DFT results

According to hybrid DFT (HSE06), interstitial F next to a Ge vacancy in zincblende Si₀.₅Ge₀.₅ (an ordered alloy, charge -2, spin 1/2, about Cs symmetry, nucleus: Si with 1 F at 1.62 Å and 3 Si at 2.33 to 2.34 Å, part of the defect, 4.12 Å from the atom with the most spin) has a net spin on the atom (in its Voronoi cell) of 0.001 electrons and a net p spin on the atom (in its PAW sphere) of 0.001 electrons.
According to hybrid DFT (HSE06), N on O's site next to interstitial H in Si2N2O (space group Cmc21) (charge +1, spin 1/2, about Cs symmetry, nucleus: Si with 1 O at 1.62 Å and 3 N at 1.72 to 1.73 Å, 3.84 Å from the atom with the most spin, mean of 2 alike) has a net spin on the atom (in its Voronoi cell) of 0.000 electrons.
According to DD-PBE0 on HSE06 geometries, Sb on Si's site next to interstitial Si in diamond cubic Si (space group Fd-3m) (charge 0, spin 1/2, about Cs symmetry, nucleus: Si with 4 Si at 2.32 to 2.37 Å, 5.08 Å from the atom with the most spin, mean of 2 alike) has a net spin on the atom (in its Voronoi cell) of 0.028 electrons.
According to hybrid DFT (HSE06), Si on Hf's site in HfSiO4 (space group I41/amd) (charge +1, spin 1/2, about C1 symmetry, nucleus: Si with 4 O at 1.57 to 1.67 Å, 1.67 Å from the atom with the most spin) (remark: a lower, rearranged state exists) has a net spin on the atom (in its Voronoi cell) of -0.015 electrons, a net s spin on the atom (in its PAW sphere) of -0.004 electrons, a net p spin on the atom (in its PAW sphere) of -0.010 electrons and a net d spin on the atom (in its PAW sphere) of -0.005 electrons.
At the hybrid DFT (HSE06) level, N-site C in beta-trisilicon tetranitride (charge 0, spin 1/2, on the N site with 3 Si at a mean 1.73 Å, about C3h symmetry, nucleus: Si with 3 N at 1.73 to 1.74 Å and 1 C at 1.81 Å, 1.81 Å from the atom with the most spin, mean of 3 alike) shows a net spin on the atom (in its Voronoi cell) of 0.018 electrons, a net s spin on the atom (in its PAW sphere) of -0.004 electrons, a net p spin on the atom (in its PAW sphere) of -0.004 electrons and a net d spin on the atom (in its PAW sphere) of 0.010 electrons.
At the DD-PBE0 on HSE06 geometries level, interstitial Ti in 4H-SiC (space group P63mc) (4H polytype, charge +1, spin 3/2, about C3v symmetry, nucleus: Si with 4 C at 1.79 to 1.98 Å and 1 Ti at 2.22 Å, 2.22 Å from the atom with the most spin, mean of 3 alike) shows a net spin on the atom (in its Voronoi cell) of 0.083 electrons.
According to hybrid DFT (HSE06), an O vacancy next to an O vacancy in alpha-quartz silicon(IV) oxide (space group No. 154) (charge +1, spin 1/2, about C1 symmetry, nucleus: Si with 3 O at 1.62 to 1.64 Å and 1 Si at 2.41 Å, 2.41 Å from the atom with the most spin) (remark: this charge is never the stable one) has a net spin on the atom (in its Voronoi cell) of 0.119 electrons, a net s spin on the atom (in its PAW sphere) of 0.031 electrons, a net p spin on the atom (in its PAW sphere) of 0.036 electrons and a net d spin on the atom (in its PAW sphere) of 0.005 electrons.
According to hybrid DFT (HSE06), an O vacancy next to an O vacancy in monoclinic hafnium dioxide (charge +1, spin 1/2, on the O site with 4 Hf at a mean 2.20 Å and the O site with 3 Hf at a mean 2.08 Å, about C1 symmetry, nucleus: Hf with 6 O at 2.04 to 2.22 Å, 6.28 Å from the atom with the most spin) has a net spin on the atom (in its Voronoi cell) of 0.090 electrons, a net s spin on the atom (in its PAW sphere) of 0.001 electrons, a net p spin on the atom (in its PAW sphere) of 0.003 electrons and a net d spin on the atom (in its PAW sphere) of 0.038 electrons.
According to r2SCAN on HSE06 geometries, a C vacancy next to substitutional O in cubic C (carbon) (space group No. 227) (charge -2, spin 1, about Cs symmetry, nucleus: C with 4 C at 1.54 to 1.55 Å, 5.14 Å from the atom with the most spin, mean of 2 alike) has a net spin on the atom (in its Voronoi cell) of 0.028 electrons.
At the DD-PBE0 on HSE06 geometries level, Al on Ga's site next to a vacancy of Ga in InGaZnO4 (space group P2/m) (Ga and Zn ordered in rows, charge -2, spin 1/2, about Cs symmetry, nucleus: Zn with 5 O at 1.99 to 2.08 Å, 2.08 Å from the atom with the most spin, mean of 2 alike) shows a net spin on the atom (in its Voronoi cell) of -0.002 electrons.
At the r2SCAN on HSE06 geometries level, O-site N next to O-site N in ZnO (zinc monoxide) (charge +1, spin 1/2, about C1 symmetry, nucleus: O with 4 Zn at 1.92 to 1.98 Å, 3.82 Å from the atom with the most spin) (remark: this charge is never the stable one) shows a net spin on the atom (in its Voronoi cell) of 0.018 electrons.
According to DD-PBE0 on HSE06 geometries, C on O's site in HfZrO4 (space group Pc) (polar orthorhombic phase, Hf and Zr in alternate (001) planes, charge -1, spin 1/2, on the O site with 2 Hf and 2 Zr at a mean 2.19 Å, about C1 symmetry, nucleus: Hf with 7 O at 2.04 to 2.25 Å, 4.23 Å from the atom with the most spin) (remark: this charge is never the stable one) has a net spin on the atom (in its Voronoi cell) of 0.004 electrons.
According to r2SCAN on HSE06 geometries, N-site O in h-boron nitride (at the measured lattice, charge 0, spin 1/2, about Cs symmetry, nucleus: N with 3 B at 1.43 to 1.46 Å, 3.88 Å from the atom with the most spin, mean of 2 alike) has a net spin on the atom (in its Voronoi cell) of 0.000 electrons.